DFT results

MnLi2Br2Cl2 [Cmmm], (1,1) superlattice by GGA-PBEsol (remark: doubtful) => effective mass of electrons 2.03 m_e
La2AgAuO4 [P2], 2 + 2 superlattice by r²SCAN => effective mass of electrons 0.68 m_e
Ga2In2PAs3 [Pmm2] by HSE => effective mass of electrons 0.05 m_e
In2BrCl [P4/mmm], 1 + 1 superlattice by GGA-PBEsol => effective mass of electrons 0.28 m_e
calcium magnesium lead phosphide (CaMgPb2P4) [P2221], (2,2) superlattice by r²SCAN => effective mass of electrons 0.16 m_e
Cs3CuAgI [Pmma], 2 + 2 superlattice by r²SCAN (remark: doubtful: the gap is so narrow that the bands may be inverted) => effective mass of electrons 0.39 m_e
titanium tin sulfide (TiSnS4) [P2221], (2,2) superlattice by GLLB-SC => effective mass of electrons 0.93 m_e
GaAlAgS3Br [Pm], (2,2) superlattice by GGA-PBEsol => effective mass of electrons 0.26 m_e
cadmium zinc mercury sulfide (Cd2ZnHgS4) [Pm], (1,1) superlattice by LDA => effective mass of electrons 0.09 m_e
CdPbSTe [R3m] by LDA => effective mass of electrons 0.14 m_e
potassium tantalum oxide (KTaO3) [Pm-3m] by r²SCAN (remark: doubtful: two programs disagree under PBEsol) => effective mass of electrons 0.42 m_e [measured: electron mass = 0.8 m_e (perovskite, density-of-states, Seebeck coefficient)]
CsRhS2 [R-3m] by WC => effective mass of electrons 0.38 m_e
Cd3MgSe4 [R3m] by GGA-PBEsol => effective mass of electrons 0.08 m_e
ordered ZnSe0.25Te0.75 [R3m] by GGA-PBEsol => effective mass of electrons 0.09 m_e
ScAlTe3 [Imm2], 1 + 1 superlattice by mBJ (remark: doubtful) => effective mass of electrons 1.81 m_e
CaMg2Se3 [P-3m1] by TASK => effective mass of electrons 0.47 m_e
IrGeP [Pmn21] by mBJ (remark: doubtful: the gap is so narrow that the bands may be inverted) => effective mass of electrons 0.86 m_e
silver indium gallium oxide (Ag2InGaO4) [P2/c], (2,2) superlattice by HSE => effective mass of electrons 0.33 m_e
Li-Nb-Fe-Pb compound LiNbFePb [F-43m] by GGA-PBEsol => effective mass of electrons 0.46 m_e
HgZnCdMgSe4 [Pmm2], (1,1) superlattice by r²SCAN => effective mass of electrons 0.11 m_e
BaHOBr [P63mc] by optPBE-vdW => effective mass of electrons 0.38 m_e
YS2 [Immm] by r²SCAN (remark: doubtful: two programs disagree under PBEsol) => effective mass of electrons 0.58 m_e
strontium copper oxide (SrCu2O2) [I41/amd] by vdW-DF2 => effective mass of electrons 1.12 m_e
B2AsP [Pmc21] by PBEsol+D3(BJ) => effective mass of electrons 0.30 m_e